When the gas-phase dissociation SiF3(iPr-amd) → SiF3 + iPr-amd (iPr-amd: N,N'-diisopropylacetamidinato) is calculated with PBE0-D3(BJ)//ωB97X-D3(BJ) (remark: not checked against measurements), the bond dissociation energy at 0 K is 4.64 eV.

When the gas-phase dissociation Cr(CO)5(NH3) → Cr(CO)4(NH3) + CO is calculated with r2SCAN-D4//ωB97X-D3(BJ) (remark: not checked against measurements), the bond dissociation energy at 0 K is 1.72 eV.

We ran CCSD(T)//ωB97X-D3(BJ) on the gas-phase dissociation Ni(NMe2)2 → Ni(NMe2) + NMe2 (remark: not checked against measurements; a ground state's spin is unsure; spin-contaminated) and found that its bond dissociation energy at 0 K is 3.05 eV.

When the gas-phase dissociation Ni(allyl)2 → Ni(allyl) + allyl is calculated with CCSD(T)//ωB97X-D3(BJ) (remark: not checked against measurements; a large triples correction), the bond dissociation energy at 0 K is 3.87 eV.

When the gas-phase dissociation Al(OH)(Me-amd)2 → Al(Me-amd)2 + OH (Me-amd: N,N'-dimethylacetamidinato) is calculated with r2SCAN-D4//ωB97X-D3(BJ) (remark: not checked against measurements), the bond dissociation energy at 0 K is 5.43 eV.

We ran r2SCAN-D4//ωB97X-D3(BJ) on the gas-phase dissociation SbH(tBu)2 → Sb(tBu)2 + H (remark: not checked against measurements) and found that its bond dissociation energy at 0 K is 2.76 eV.

When the gas-phase dissociation AlCl2(iPr-amd) → AlCl(iPr-amd) + Cl (iPr-amd: N,N'-diisopropylacetamidinato) is calculated with r2SCAN-D4//ωB97X-D3(BJ) (remark: not checked against measurements), the bond dissociation energy at 0 K is 5.29 eV.

We ran B2GP-PLYP-D3(BJ)//ωB97X-D3(BJ) on the gas-phase dissociation WCl5(NMe3) → WCl5 + NMe3 (remark: not checked against measurements) and found that its bond dissociation energy at 0 K is 1.22 eV.